Computed values

Task: estimate the r2SCAN result for the (111) surface of Ag (Fm-3m) (12.0 Å film).
Answer: work function 4.4 eV
Measurements on it find a work function of 4.6 eV (single crystal, (111) face, UPS secondary electron cutoff).

Task: estimate the r2SCAN result for wurtzite HgS(10-10) (d_slab = 7.2 Å).
Answer: mean distance to the nearest neighbour 2.485 Å, distance between the film's outermost nuclei 5.433 Å and shortest distance between two atoms 2.447 Å

Q: What does r²SCAN+D3(BJ) give for neutral V_Ta in HfTaTe₄ (P-3m1) (periodic cell with 24 atoms)?
A: The density of states within about 0.4 eV of the Fermi level is 0.401 states/eV per atom.

Q: What does PBE give for Cu_Ru in LaRuSi (P4/nmm) (site fraction 1/8)?
A: The density of states within about 0.4 eV of the Fermi level is 0.627 states/eV per atom.

Q: What does AM05 give for Ta₃Nb₂VN₆ (P31m) (remark: doubtful: it includes the strain energy of another functional's geometry)?
A: The formation energy is -1.2 eV per atom.

Task: estimate the PBE result for SrSnS₃ (Pnma).
Answer: computed widest gap near the Fermi level 0.753 eV and computed gap between filled and empty levels 0.753 eV

Q: What does PBE give for neutral V_Te in ordered GeS₀.₅Te₀.₅ (Cm) (periodic cell with 36 atoms)?
A: The computed gap between filled and empty levels is 0.120 eV.

Q: What does LDA+SOC give for zinc-blende SiGe (F-43m)?
A: The computed band gap is 0.4 eV.
Experimentally, Si0.5Ge0.5 (alloy, amorphous) has an optical gap of 1.45 eV (film, hydrogenated a-Si,Ge:H, about 50 at.% Ge, glow discharge, Tauc plot).

Q: What does LAK give for Bi_Te in ordered CdSe₀.₅Te₀.₅ (Pmn2₁) (12.5% Bi doping)?
A: The net spin moment of the cell is 1 μB and the largest spin moment on one atom is 0.441 μB.

Task: estimate the PBEsol result for neutral V_Al in K₂NaAlF₆ (Fm-3m) (periodic cell with 40 atoms).
Answer: net spin moment of the cell 3 μB and largest spin moment on one atom 0.444 μB

Q: What does r2SCAN give for ordered Al₀.₅Ga₀.₅N (Pmn2₁)?
A: The highest zone-centre vibration of the computed cell is 733.8 cm⁻¹.

Q: What does LDA give for Bi₅Sb₃Te₃Se₃ (Cm)?
A: The volume is 30 Å³ per atom.

Q: What does LDA give for a neutral Br vacancy in rhombohedral CsGeBr3 (R3m) (35-atom cell)?
A: The computed widest gap near the Fermi level is 0.576 eV and the computed gap between filled and empty levels is 0.000 eV.

Q: What does PET-MAD-S 1.6 (machine-learned potential) give for Rb₂KScH₆ (Fm-3m) (remark: without LO-TO splitting)?
A: The highest zone-center phonon frequency is 1497 cm⁻¹.

Task: estimate the PBE result for neutral Al_In (site 2 of 3) in ordered In₁.₅Al₀.₅O₃ (R3) (periodic cell with 40 atoms).
Answer: mean outward shift of the defect site's first shell of neighbours -0.171 Å and largest shift of a host atom 0.235 Å

Q: What does PBEsol give for Pb_In (next to 1 S and 3 Se) in a sheet of In₂SSe₂ (25% Pb doping)?
A: The lattice constant a is 3.914 Å, the lattice constant b is 6.808 Å, the height between the outermost atoms is 6.582 Å, the mean distance from the doped site to its 4 nearest neighbours is 2.808 Å and the change in area per atom is 0.770 %.

Task: estimate the PBE result for NbW₃ (Cmmm).
Answer: density of states within about 0.2 eV of the Fermi level 0.407 states/eV per atom

Task: estimate the MACE-MPA-0+D3(BJ) (machine-learned potential) result for Se_Cl in β-ZrNCl (site fraction 1/8).
Answer: substitution energy 1.8 eV

Task: estimate the PBEsol result for Zr₂CSe(11-20) (R-3m) (d_slab = 3.5 Å).
Answer: density of states within about 0.2 eV of the Fermi level 0.821 states/eV per atom

Task: estimate the PBE result for the (11-20) surface of Ga5PAs2Sb2 (R3m) (8.2 Å film).
Answer: ionization potential 4.8 eV

Task: estimate the PBEsol result for ordered Al₀.₅In₀.₂₅Ga₀.₂₅As₀.₅Sb₀.₅ (Pmm2).
Answer: longitudinal speed of sound in a polycrystal 4.502 km/s, transverse speed of sound in a polycrystal 2.513 km/s and elastic Debye temperature 277.3 K

Q: What does PBEsol give for InAl₂P₂As (P3m1) (remark: without LO-TO splitting)?
A: The highest zone-center phonon frequency is 435 cm⁻¹.

Task: estimate the CHGNet 0.3.0 (machine-learned potential) result for TiGeO4 (P21/c).
Answer: volume 10 Å³ per atom

Task: estimate the PBEsol result for Zn_In (site 1 of 5) in ordered InP₀.₂As₀.₈ (Cm) (10% Zn doping).
Answer: computed gap between filled and empty levels 0.000 eV

Q: What does PBEsol give for Nb₂SnS(010) (Imm2) (d_slab = 7.1 Å)?
A: The density of states within about 0.2 eV of the Fermi level is 0.986 states/eV per atom.

Task: estimate the HSE06@PBE result for a free-standing 2D crystal of Mg₂ZnCl₆.
Answer: ionization potential 9.0 eV

Task: estimate the r2SCAN result for ordered Cd₀.₈Hg₀.₂S (R3m).
Answer: volume 26 Å³ per atom

Q: What does PBEsol give for the (001) surface of rock-salt LuS (Fm-3m) (10.6 Å film)?
A: The work function is 2.5 eV.

Q: What does LDA give for neutral V_In (site 5 of 5) in ordered InP₀.₄As₀.₆ (Cm) (periodic cell with 30 atoms) (remark: doubtful)?
A: The net spin moment of the cell is 1 μB.

Q: What does SevenNet-0+D3(BJ) (machine-learned potential) give for Ca₁₂BiP₂Sb₃O₃ (Fmm2)?
A: The highest zone-centre vibration of the computed cell is 384.0 cm⁻¹ and the energy of mixing from Ca4BiSbO and Ca4PSbO in the I4mm structure is 0.164 meV/atom.

Q: What does r2SCAN give for the (001) surface of CoTa2O6 (P42/mnm) (18.0 Å film)?
A: The net magnetic moment is 0.3 μB per atom.

Q: What does PBE give for CaF2-type NiSi₂(110) (d_slab = 3.8 Å) (remark: doubtful: it includes the strain energy of another functional's geometry)?
A: The surface energy is 1.3 J/m².